crystal; space group; case; method; remark; result
BiCu3La3Sb3(41-50) slab; R3c; -; r2SCAN; may be polar; specific surface energy 1.0 J/m²
GeSbTe; P-3m1; (0001) surface; r²SCAN+rVV10; -; ionisation energy 4.8 eV
LiAl; Pmma; spin-orbit: if heavy; anisotropic Eliashberg theory in r²SCAN; -; anisotropic Eliashberg T_c (r2SCAN, with any spin-orbit correction) 0.0 K
V6Cu5Cs12O24; C2/m; temperature: 300; Boltzmann equation in r²SCAN+U; -; average phonon linewidth-to-frequency ratio at 300 K from the Boltzmann transport equation with r2SCAN+U 9.60 %
NiCoFeSi2P4; P-1; -; r2SCAN; -; ΔH_f -0.3 eV atom⁻¹
In2NaKO4; R-3m; -; r2SCAN; -; ΔH_f -1.8 eV atom⁻¹
LiAsSeS; Cc; -; r²SCAN+rVV10; -; "density 3.81 g/cc; energy relative to the most stable decomposition products 27 meV per atom; E_coh 3.28 eV atom⁻¹"
RuTe2; Pa-3; temperature: 600, bands: hse06, doping: 21; Boltzmann transport with scattering in proportion to the density of states (r²SCAN's bands fitted to HSE06's, with spin-orbit coupling); -; Seebeck coefficient α with DOS-proportional scattering at a p-type doping level of 10²¹ cm⁻³ and 600 K 97 uV/K
Li4Ta4Co4NiGe5; I-4; -; r2SCAN; -; calculated VBM–CBM gap 1.0 eV
W3Si2; I4/mmm; spin-orbit: if heavy; Ziman's formula (on r²SCAN's electron-phonon coupling, with PBEsol's spin-orbit correction); -; r2SCAN phonon-limited temperature coefficient of resistivity α at 300 K with any correction for spin-orbit coupling 0.378 % per K
YMn2Si2; I4/mmm; -; r2SCAN; -; atomic volume 16 Å³/atom
MgAlCrO4; Imma; temperature: 600; r²SCAN+U; -; "four-phonon contribution to the total scattering rate of heat-carrying phonons at 600 K (BTE, r2SCAN+U) 4.9 %; phonon mean free path at 50% cumulative lattice thermal conductivity at 600 K (BTE, r2SCAN+U) 48.2 nm"
CoVB3; Cmcm; spin-orbit: if heavy; linear response in r²SCAN; -; dimensionless e-ph coupling constant 0.22
BeGaBO4; R3; -; r2SCAN; -; "density 4.09 g/cc; E_coh 5.96 eV atom⁻¹"
LiCuAs2; Pna21; temperature: 900, bands: hse06, carriers: electrons, doping: 19; strained cells' levels (r²SCAN, without spin-orbit coupling); -; conduction-band deformation potential 1.2 eV
CaGeN2; P212121; -; r²SCAN+U; -; "elastic shear modulus 66 GPa; Young modulus 165 GPa"
Ta4CaBaNa2O12; Immm; -; PBEsol; -; ΔH_f -2.8 eV atom⁻¹
Sn10Au3Ag3P12; R3m; temperature: 300; r²SCAN+rVV10; -; lattice thermal conductivity along [001] at 300 K obtained by solving the BTE with r2SCAN force constants 0.49 W/(m K)
CuPtCrO4; P4122; -; r²SCAN+U; -; ΔH_f -1.3 eV atom⁻¹
Fe3PdN; Pm-3m; (111) surface; r2SCAN; -; electron work function 5.2 eV
murdochite-type Cu6PbO8; -; -; r²SCAN+U; -; "Debye average elastic wave velocity (v_m) 3.00 km/s; maximum speed of sound in any direction 5.75 km/s; minimum acoustic velocity v_min over all propagation directions 2.64 km/s; characteristic acoustic impedance of the polycrystalline material 34.3 MRayl; Cahill's glass limit of the phonon thermal conductivity at 300 K 0.96 W/(m K)"
Pt2PdTe3(10-12) slab; P63/mmc; -; r²SCAN+rVV10; -; electron work function 4.8 eV
MgZnSe2; Pmn21; -; HSE06, with r²SCAN's spin-orbit correction; -; calculated absorber energy bandgap (E_g) in the photodiode 2.88 eV
2H delafossite InCuO2; -; -; r²SCAN+U; -; net magnetic moment μ 0.0 μB per atom